Ir substituted at the Ru position in non-crystalline Ru70Ta30, arithmetic mean over sites; RPBE on r2SCAN geometries (remark: the same calculation in r2SCAN missed its lab check; a learned potential made the glass; sites were chosen for an easy hop of the host's atom); E_a(vacancy hop) − E_a(Ru self-hop), from barrier difference minus vacancy binding: 0.00 eV
B on Ru's site in amorphous Ru50Ta50, mean over sites; r2SCAN meta-GGA (remark: this method missed its lab check; a learned potential made the glass; some hops differ from the host atom's; only 2 sites gave a value; sites were chosen for an easy hop of the host's atom); E_a(vacancy hop) − E_a(Ru self-hop), from barrier difference minus vacancy binding: 0.39 eV